With AMSET without the carriers' screening of phonons (r2SCAN's bands fitted to HSE06's, with spin-orbit coupling), we obtain for Ca1 Cd2 O3 in #71 an AMSET-calculated hole mobility μ_h at 900 K of 1 cm² V⁻¹ s⁻¹, an AMSET power factor S²σ at optimal hole doping at 900 K of 12.5 μW/(cm K²), a thermoelectric power from AMSET for 10¹⁹ holes/cm³ at 900 K of 636 uV/K, a p-type zT_max at 900 K for an assumed κ_lat of 0.88, an AMSET-calculated p-type mobility at 900 K along the axis with the second-highest mobility of 1 cm² V⁻¹ s⁻¹ and a 1/τ_POP (holes, pure crystal, 900 K) of 777.0 per ps.

With AMSET without the carriers' screening of phonons (r2SCAN's bands fitted to HSE06's, with spin-orbit coupling), we obtain for rhombohedral Al4C3 in R-3m an AMSET-calculated hole mobility μ_h at 900 K of 4 cm² V⁻¹ s⁻¹, an AMSET power factor S²σ at optimal hole doping at 900 K of 13.4 μW/(cm K²), a thermoelectric power from AMSET for 10¹⁹ holes/cm³ at 900 K of 547 uV/K, a p-type zT_max at 900 K for an assumed κ_lat of 0.76, an AMSET-calculated p-type mobility at 900 K along the axis with the second-highest mobility of 5 cm² V⁻¹ s⁻¹ and a 1/τ_POP (holes, pure crystal, 900 K) of 248.4 per ps.

With AMSET without the carriers' screening of phonons (r2SCAN's bands fitted to HSE06's, with spin-orbit coupling), we obtain for Mg2VN3 in Cmc21 an AMSET-calculated hole mobility μ_h at 900 K of 2 cm² V⁻¹ s⁻¹, an AMSET power factor S²σ at optimal hole doping at 900 K of 8.7 μW/(cm K²), a thermoelectric power from AMSET for 10¹⁹ holes/cm³ at 900 K of 559 uV/K, a p-type zT_max at 900 K for an assumed κ_lat of 0.60, an AMSET-calculated p-type mobility at 900 K along the axis with the second-highest mobility of 2 cm² V⁻¹ s⁻¹ and a 1/τ_POP (holes, pure crystal, 900 K) of 328.8 per ps.

Calculations on Fe1 P4 Si4 in #1 with AMSET without the carriers' screening of phonons (r2SCAN's bands fitted to HSE06's, with spin-orbit coupling) yield an AMSET-calculated hole mobility μ_h at 900 K of 22 cm² V⁻¹ s⁻¹, an AMSET power factor S²σ at optimal hole doping at 900 K of 30.3 μW/(cm K²), a thermoelectric power from AMSET for 10¹⁹ holes/cm³ at 900 K of 500 uV/K, a p-type zT_max at 900 K for an assumed κ_lat of 1.38, an AMSET-calculated p-type mobility at 900 K along the axis with the second-highest mobility of 13 cm² V⁻¹ s⁻¹ and a 1/τ_POP (holes, pure crystal, 900 K) of 59.4 per ps.

Calculations on Cd2 Te3 Zn1 in #9 with AMSET without the carriers' screening of phonons (r2SCAN's bands fitted to HSE06's, with spin-orbit coupling) yield an AMSET-calculated hole mobility μ_h at 900 K of 17 cm² V⁻¹ s⁻¹, an AMSET power factor S²σ at optimal hole doping at 900 K of 14.4 μW/(cm K²), a thermoelectric power from AMSET for 10¹⁹ holes/cm³ at 900 K of 426 uV/K, a p-type zT_max at 900 K for an assumed κ_lat of 0.81, an AMSET-calculated p-type mobility at 900 K along the axis with the second-highest mobility of 17 cm² V⁻¹ s⁻¹ and a 1/τ_POP (holes, pure crystal, 900 K) of 162.8 per ps.

With AMSET without the carriers' screening of phonons (r2SCAN's bands fitted to HSE06's, with spin-orbit coupling), we obtain for ordered SrSe0.5S0.5 in #166 an AMSET-calculated hole mobility μ_h at 900 K of 2 cm² V⁻¹ s⁻¹, an AMSET power factor S²σ at optimal hole doping at 900 K of 3.7 μW/(cm K²), a thermoelectric power from AMSET for 10¹⁹ holes/cm³ at 900 K of 463 uV/K, a p-type zT_max at 900 K for an assumed κ_lat of 0.27, an AMSET-calculated p-type mobility at 900 K along the axis with the second-highest mobility of 3 cm² V⁻¹ s⁻¹ and a 1/τ_POP (holes, pure crystal, 900 K) of 659.5 per ps.

Calculations on orthorhombic Sr2Ge with AMSET without the carriers' screening of phonons (r2SCAN's bands fitted to HSE06's, with spin-orbit coupling) yield an AMSET-calculated hole mobility μ_h at 900 K of 4 cm² V⁻¹ s⁻¹, an AMSET power factor S²σ at optimal hole doping at 900 K of 4.5 μW/(cm K²), a thermoelectric power from AMSET for 10¹⁹ holes/cm³ at 900 K of 422 uV/K, a p-type zT_max at 900 K for an assumed κ_lat of 0.36, an AMSET-calculated p-type mobility at 900 K along the axis with the second-highest mobility of 4 cm² V⁻¹ s⁻¹ and a 1/τ_POP (holes, pure crystal, 900 K) of 320.9 per ps.

Calculations on TiGe2O6 in C2/c with AMSET without the carriers' screening of phonons (r2SCAN's bands fitted to HSE06's, with spin-orbit coupling) yield an AMSET-calculated hole mobility μ_h at 900 K of 0.0 cm² V⁻¹ s⁻¹, an AMSET power factor S²σ at optimal hole doping at 900 K of 1.6 μW/(cm K²), a thermoelectric power from AMSET for 10¹⁹ holes/cm³ at 900 K of 615 uV/K, a p-type zT_max at 900 K for an assumed κ_lat of 0.14, an AMSET-calculated p-type mobility at 900 K along the axis with the second-highest mobility of 0.0 cm² V⁻¹ s⁻¹ and a 1/τ_POP (holes, pure crystal, 900 K) of 981.3 per ps.